Simulation summary

1. C3H3BrO2 (No. 36), at 4 GPa: vdW-DF-C09 (remark: doubtful) electron band mass 2.75 m0
2. Li2AlGaSSe3 (No. 1): HSE06 electron band mass 0.30 m0
3. Rb2LiAlH6 (No. 225): TASK electron band mass 0.48 m0
4. Pb5S2SeTe2 (No. 107), +1.6% biaxial strain in the (110) plane: PBEsol electron band mass 0.74 m0
5. KSnAs (No. 186), -2% biaxial strain in the (10-10) plane: SCAN electron band mass 0.11 m0
6. K5CuAs2 (No. 166): r2SCAN electron band mass 0.24 m0
7. beta-MgMoO4, +4.5% uniaxial strain along [100], other dimensions held: PBEsol (remark: doubtful) electron band mass 3.20 m0
8. C8H10N2O6 (No. 1), -1.2% uniaxial strain along [100]: rVV10 (remark: doubtful) electron band mass 5.25 m0
9. SiGeO4 (No. 65): r2SCAN electron band mass 0.36 m0
10. Li5AgS4 (No. 12): TM (remark: doubtful: the gap is so narrow that the bands may be inverted) electron band mass 0.53 m0
11. C7H3AtN4 (No. 4), at 1.5 GPa: HSE06+D3(BJ) (remark: doubtful) electron band mass 5.53 m0
12. SrZnBiH (No. 156): optPBE-vdW electron band mass 0.03 m0
13. ScO2 (No. 12), +1.2% biaxial strain in the (001) plane: r2SCAN electron band mass 1.61 m0
14. InAl2P3 (No. 12), at 1 GPa: r2SCAN (remark: doubtful) electron band mass 0.24 m0
15. CaNiO2 (No. 123): PBEsol electron band mass 0.93 m0
16. ZrTa3O6 (No. 148): r2SCAN electron band mass 2.61 m0
17. InGaAl5As7 (No. 160): r2SCAN electron band mass 0.12 m0
18. Al7P2Bi3Sb2 (No. 8): OFR2 electron band mass 0.10 m0
19. CaMoO4 (No. 88), at 16 GPa: HSE06 electron band mass 3.08 m0
20. Bi2WO6 (No. 41), +1% biaxial strain in the (100) plane: PBEsol (remark: doubtful) electron band mass 1.88 m0
21. Mg2CdZnTe4 (No. 121): SCAN+rVV10 electron band mass 0.15 m0
22. C18H8S4 (No. 14): LDA electron band mass 2.58 m0
23. LaGaN2 (P3121): HSE06 electron band mass 0.77 m0
24. MgTa2O6 (P42/mnm): LDA electron band mass 1.36 m0